DFT results

## AsC2SeTi4 [P-6m2]
r2SCAN results
DOS within ~0.4 eV of E_F: 0.448 states/eV per atom

## Rb2ZnPo2 [Ibam], boron dopant on a zinc site, 1 of 6 replaced
r2SCAN results
total spin magnetic moment of the cell: 1 μ_B
maximum local spin moment: 0.242 μ_B

## ordered CdS0.5Te0.5 [I-42d], Cd_{i}^0, 40-atom cell, from the pure elements
LDA results
remark: doubtful: it includes the strain energy of another functional's geometry
ΔE_f: 1.57 eV

## cubic CaO3Si perovskite [Pm-3m]
HSE06 results
calculated largest gap near E_F: 5.897 eV
calculated gap between the highest occupied and lowest unoccupied levels: 5.897 eV

## CCaFe [P4/nmm]
MACE-MPA-0 (machine-learned potential) results
frequency of the lowest Γ-point optical mode (negative values denote imaginary frequencies): 110.1 cm^-1

## Pd4W, film with its surfaces parallel to the (001) planes, about 8 Å thick, with Pt for the outermost Pd
rev-vdW-DF2 results
DOS within ~0.2 eV of E_F: 0.842 states/eV per atom

## GeNiZr [P4/nmm]
r2SCAN results
lattice parameter a: 3.841 angstrom
length of lattice vector c: 6.421 angstrom

## Ag6ZnGa [P4/mmm], neutral H interstitial, 32-atom cell
HSE06 results
DOS within ~0.4 eV of E_F: 0.229 states/eV per atom